r²SCAN run on AlB2N2Sb in Cm, No. 8 (remark: doubtful: it includes the strain energy of another functional's geometry) finished: formation energy = -0.20 eV atom⁻¹
HSE06 run on cubic ZrO2, at 4 GPa finished: calculated band gap Eg = 5.14 eV; vs measured: ZrO2 (cubic fluorite, Fm-3m) at ambient pressure: band gap 5.8 eV (indirect)
r²SCAN run on PdPt2IrSi4 in Pm, No. 6, +2% biaxial strain parallel to (001) finished: DOS within ~0.2 eV of EF = 0.228 states/eV per atom, energy relative to the unstrained structure = 11.24 meV/atom, mean in-plane stress σ∥ (positive = tensile) = 5.877 GPa
HSE06 run on CuLaO2 in R-3m, No. 166, constrained to the YCuO2 lattice finished: calculated lowest direct band-gap energy E_dir = 4.122 eV
r²SCAN run on ordered MoS0.5Se1.5 in P3m1, No. 156, under uniaxial strain of +3.6% in the [0001] direction finished: harmonic average of the effective mass of holes over crystal directions = 1.405 m_0
PBE run on ordered Mg0.6Zn0.4O in C2/m, No. 12, +1.6% biaxial strain parallel to (001) finished: cell volume per atom = 10.0 Å3/atom
r²SCAN run on ordered Hf0.4Ti0.6N in C2/m, No. 12 finished: cell volume per atom = 10.4 Å3/atom
HSE06@PBE run on SbB2N3 in Cmcm, No. 63, at 4 GPa finished: calculated lowest direct band-gap energy E_dir = 1.351 eV
RPBE run on Cd3ICl5, two-dimensional crystal finished: me* = 0.55 m_0
PBEsol run on GaCa3 in Fm-3m, No. 225, constrained to the Sr3Ga lattice finished: DOS within ~0.2 eV of EF = 0.771 states/eV per atom, avg. Fermi velocity vF = 4.318 10⁵ m/s
MACE-MPA-0 (machine-learned potential) run on Ag2CuSn in P3m1, at 8 GPa finished: cell volume per atom = 17.3 Å3/atom
PBEsol run on TiSiO4 in C2, +1% biaxial strain in the (010) plane (remark: doubtful) finished: me* = 1.98 m_0